DFT results

Si (elemental silicon), C_i center, charge +1, spin 1/2, about C2v symmetry, nucleus: Si with 1 C at 1.85 Å and 3 Si at 2.34 to 2.45 Å, 1.85 Å from the atom with the most spin, mean of 2 alike; r²SCAN on HSE06 geometries (remark: the isotropic part lacks core polarization); isotropic part of the ²⁹Si hyperfine tensor 28.7 MHz; ²⁹Si anisotropic hyperfine parameter b (with A∥ = a + 2b) 0.59 MHz